DFT results

Calculations on Al on Y's site next to a vacancy of O in cubic Y2O3 (Ia-3) (charge 0, on the Y site with 6 O at 2.25 to 2.33 Å, atom: Y with 5 O at 2.22 to 2.30 Å, 2.3 Å from the defect) with HSE06 ΔSCF on r²SCAN geometries (remark: such values missed their lab check, which had only other elements) yield an Y 3d core-level shift relative to the same site in the perfect crystal of -0.12 eV and a ΔEB(Y 3d) relative to the perfect-crystal Y site average of -0.15 eV.